Task: estimate the PET-MAD-S 1.6 (machine-learned potential) result for orthorhombic ordered In0.75Al0.25P in Pmmm.
Answer: ΔEf 0.1 eV per atom

Task: estimate the PBE result for B3 AlP (+1.5% biaxial strain in the (001) plane).
Answer: lowest optical phonon frequency at Γ (imaginary shown as negative) 418.0 cm^-1, average high-frequency dielectric constant 8.165, orientationally averaged refractive index in the long-wavelength limit 2.857 and linear birefringence (e-ray index minus o-ray index) -0.028
In experiments on unstrained AlP (F-43m), the electronic permittivity is 7.54. In experiments on unstrained AlP (zincblende, F-43m), the refractive index is 3 (300 K).

Q: What does LDA give for cubic TaW3 in Fm-3m?
A: The D(E) averaged from about 0.2 eV below to about 0.2 eV above EF is 0.384 states/eV per atom and the average band velocity magnitude at EF is 8.027 10⁵ m/s.

Q: What does r²SCAN+rVV10 give for Mg2Cu3O5 in Imm2?
A: The largest local magnetic moment (spin contribution) is 0.638 Bohr magnetons.

Task: estimate the MACE-MPA-0 (machine-learned potential) result for HfTiN2 in C2/m (+2.4% biaxial strain in the (001) plane).
Answer: cell volume per atom 11 Å3/atom

Q: What does r²SCAN give for monoclinic YSc4GaN6 in Cm (on the lattice of YSc4InN6)?
A: The average nearest-neighbor distance ⟨dNN⟩ is 2.197 angstrom and the average distance from the Ga site to its 6 nearest neighbors is 2.299 angstrom.

Q: What does MACE-MPA-0 (machine-learned potential) give for hexagonal In2ScLaO6 in P-6m2?
A: The c44 is 27.19 GPa and the Poisson's ratio (Hill) is 0.434.

Task: estimate the PBEsol result for rock-salt ZrN.
Answer: bulk modulus 270 GPa
In experiments on it, the bulk modulus is 249 GPa (cubic rocksalt).

Q: What does PET-OMAD-S (machine-learned potential) give for tetragonal NaLaTa2O6 in P4/mmm (-2% biaxial strain in the (110) plane)?
A: The cell volume per atom is 13 Å3/atom.

Task: estimate the rVV10 result for trigonal ordered Ge1.5Si0.5C in P3m1 (at 3 GPa).
Answer: volume strain εV -4.544 %

Q: What does PBEsol give for cubic GeO in Fm-3m?
A: The cell volume per atom is 13 Å3/atom.

Q: What does LDA give for CuInS2 in P3m1?
A: The lowest optical phonon frequency at Γ (imaginary shown as negative) is 37.53 cm^-1.